Simulation summary

DFT-LDA predicts that Cu in Fm-3m has a transverse acoustic velocity v_T in polycrystalline form of 2.572 km s⁻¹ and a Debye temperature Θ_D from the average sound velocity of 388.2 K. Experiment gives Cu (Fm-3m) a transverse speed of sound of 2325 m/s (fcc) and a Debye temperature of 343 K (low-temperature value). DFT (PBEsol) predicts that YSc₄InN₆ in Cm, no. 8 has a transverse acoustic velocity v_T in polycrystalline form of 4.921 km s⁻¹ and a Debye temperature Θ_D from the average sound velocity of 709.9 K.